Computed values

Within rev-vdW-DF2, *SiH2Br → *SiH2 + *Br on TaSi2(10-12) (Si-terminated) is found to have a Si–Br distance in the transition state, breaking bond of 2.64 Å, a ν_imag of the transition state (magnitude, slab frozen) of 15 cm-1, a transition-state net Bader charge of the adsorbate of -0.61 e and an E_ZPE(TS) − E_ZPE(IS) of 0.02 eV.
Within rev-vdW-DF2, the breakup of surface-bound SiBr3Cl into surface-bound SiBr2Cl and Br fragments on (021)-oriented, Si-terminated C49 TiSi2 (crystal axes chosen so that a < c < b) (remark: DFT didn't follow the whole path) is found to have a Si–Br distance in the transition state, breaking bond of 2.32 Å, a ν_imag of the transition state (magnitude, slab frozen) of 87 cm-1, a transition-state net Bader charge of the adsorbate of -0.23 e and an E_ZPE(TS) − E_ZPE(IS) of -0.02 eV.
Br loss from SiBrCl2* to give SiCl2* and Br* on the Si-terminated (10-11) facet of hexagonal-phase MoSi2 was studied in rev-vdW-DF2 (remark: the surface itself rearranges), where its Si–Br distance in the transition state, breaking bond equals 2.91 Å, its ν_imag of the transition state (magnitude, slab frozen) equals 121 cm-1, its transition-state net Bader charge of the adsorbate equals -0.59 e and its E_ZPE(TS) − E_ZPE(IS) equals -0.02 eV.